r²SCAN gives TiTaCr4 (space group F-43m, No. 216) ((110) in-plane biaxial strain of -2%) (remark: without LO-TO splitting) a highest-frequency Γ mode without LO–TO splitting of 436 1/cm. SG4 gives GaAlS2Se (space group Cm, No. 8) ((100) plane strained biaxially by +1%, remaining dimensions unchanged) (remark: without LO-TO splitting) a highest-frequency Γ mode without LO–TO splitting of 486 1/cm. r²SCAN gives Rh5Pt (space group Cmmm) (remark: without LO-TO splitting) a highest-frequency Γ mode without LO–TO splitting of 230 1/cm. r²SCAN gives Al5As4Sb (space group I-4m2, No. 119) (remark: without LO-TO splitting) a highest-frequency Γ mode without LO–TO splitting of 383 1/cm. r²SCAN predicts that Hg2Mg2Se3Te (space group P-4m2, No. 115) ((100) in-plane biaxial strain of +0.8%) (remark: without LO-TO splitting) has a highest-frequency Γ mode without LO–TO splitting of 292 1/cm. GGA-PBEsol predicts that La3Sn2Ga (space group P-3m1) (remark: without LO-TO splitting) has a highest-frequency Γ mode without LO–TO splitting of 138 1/cm. PET-MAD-S 1.6 (machine-learned potential) gives Ba2Br5 (space group Ibam, No. 72) (remark: without LO-TO splitting) a highest-frequency Γ mode without LO–TO splitting of 164 1/cm. HSE12 gives A15 Mo3Ir (under uniaxial strain of +1% in the [111] direction) (remark: without LO-TO splitting) a highest-frequency Γ mode without LO–TO splitting of 227 1/cm. r²SCAN gives Au3BiSe4 (space group C2/m, No. 12) (remark: without LO-TO splitting) a highest-frequency Γ mode without LO–TO splitting of 210 1/cm. MACE-MPA-0 (machine-learned potential) gives Mn2CoIn (space group P4mm, No. 99) (remark: without LO-TO splitting) a highest-frequency Γ mode without LO–TO splitting of 176 1/cm. r²SCAN predicts that Ge3Si3C2 (space group Pmm2, No. 25) (external pressure of 4.5 GPa) (remark: without LO-TO splitting) has a highest-frequency Γ mode without LO–TO splitting of 656 1/cm. PET-OMat-S (machine-learned potential) predicts that FeHfF6 (space group R-3m, No. 166) (remark: without LO-TO splitting) has a highest-frequency Γ mode without LO–TO splitting of 635 1/cm. PET-OMAD-S+D3(BJ) (machine-learned potential) gives CaMgSe2 (space group P4/mmm, No. 123) (remark: without LO-TO splitting) a highest-frequency Γ mode without LO–TO splitting of 261 1/cm. GGA-PBEsol gives In4PBi3 (space group P-43m, No. 215) (lattice fixed to that of In4AsBi3) (remark: without LO-TO splitting) a highest-frequency Γ mode without LO–TO splitting of 250 1/cm. PET-OMAD-S (machine-learned potential) predicts that HfZr3P2 (space group I4mm) (remark: without LO-TO splitting) has a highest-frequency Γ mode without LO–TO splitting of 335 1/cm. HISS gives Rh5Cu (space group P4/mmm, No. 123) (external pressure of 16 GPa) (remark: without LO-TO splitting) a highest-frequency Γ mode without LO–TO splitting of 298 1/cm. rVV10 predicts that VS2IBr (space group P-1, No. 2) (remark: without LO-TO splitting) has a highest-frequency Γ mode without LO–TO splitting of 568 1/cm. r²SCAN gives CsBrF2 (space group R-3m, No. 166) (remark: without LO-TO splitting) a highest-frequency Γ mode without LO–TO splitting of 451 1/cm. PET-MAD-S 1.6 (machine-learned potential) predicts that MgPb7SSe7 (space group P3m1, No. 156) (remark: doubtful: the cells may differ in a second way, such as a distortion that only some of them made, so their differences needn't come from the stated change; without LO-TO splitting) has a highest-frequency Γ mode without LO–TO splitting of 256 1/cm. HSE gives ScZrRuCo (space group F-43m, No. 216) (lattice fixed to that of ScZrRuIr) (remark: doubtful: the cells may be in different spin or electronic states, so their differences needn't come from the stated change; without LO-TO splitting) a highest-frequency Γ mode without LO–TO splitting of 255 1/cm. GGA-PBEsol predicts that Be2CdSSe2 (space group Cmc2_1, No. 36) (remark: without LO-TO splitting) has a highest-frequency Γ mode without LO–TO splitting of 534 1/cm. PET-OMAD-S (machine-learned potential) gives Cd3Zn3S5Se (space group P3m1, No. 156) (remark: without LO-TO splitting) a highest-frequency Γ mode without LO–TO splitting of 334 1/cm. MACE-MPA-0 (machine-learned potential) predicts that Sc4PdNi2Cu (space group R-3m, No. 166) ((10-10) plane strained biaxially by +1%, remaining dimensions unchanged) (remark: without LO-TO splitting) has a highest-frequency Γ mode without LO–TO splitting of 203 1/cm. GGA-PBEsol predicts that LuScGe2O7 (space group C2, No. 5) (remark: without LO-TO splitting) has a highest-frequency Γ mode without LO–TO splitting of 910 1/cm.